## hexagonal CaAgBi in P63mc
HSE06+D3 results
ΔH_f: -0.70 eV per atom

## monoclinic SrZnH4 in P21/m
PBEsol results
ΔH_f: -0.34 eV per atom

## tetragonal Ra2AcBiO6 in I4/m
r2SCAN results
ΔH_f: -2.50 eV per atom

## orthorhombic AuBrF in Ibam
r²SCAN+rVV10 results
ΔH_f: -0.58 eV per atom